First-principles data

OSG network (SiCOH) of composition Si₂₇C₁₈O₄₅H₅₄ with 1.5 silicon atoms per CH3 group, reaction Si-CH3 + HF → Si-F + CH4 of one molecule with one Si-CH3 bond, at one 1.83 Å bond picked for a low transition state, with the attacked Si bonded to 3 O and 1 C, and the leaving C to 3 H and 1 Si at angles of 109°, 110° and 113° to the bond by r²SCAN on r²SCAN+rVV10 geometries (remark: not checked against measurements; the glass is a bond-switching model) -> initial-state energy (molecule next to the bond) referenced to the free gas and the bare glass -0.29 eV
a-SiCN:H (39 at.% H, Si₃₆N₂₂C₂₈H₅₄), reaction Si-N + HBr → Si-Br + H-N of one molecule with one Si-N bond, at one 1.76 Å bond picked as typical, with the attacked Si bonded to 1 H, 1 N and 2 C, and the leaving N to 3 Si at angles of 106° and 117° to the bond by PBE0-D3(BJ) on r²SCAN+rVV10 geometries (remark: not checked against measurements; the glass is a bond-switching model) -> initial-state energy (molecule next to the bond) referenced to the free gas and the bare glass 0.23 eV